Simulation summary

formula & functional & E$_{rel}$ (start = 0) [eV] \\
\hline
Si supercell with 3 Ag and 1 H inserted (structure 278509) & r²SCAN & -0.27 \\
HfO2: polar orthorhombic HfO2 with 3 Si and 1 H added, and 3 Hf removed, in charge state −1, structure 1d07c7 & r²SCAN & -1.94 \\
SiC: 4H-SiC with 2 C and 1 O added, and 1 Si removed, structure 88cb76 & PBEsol & -0.25 \\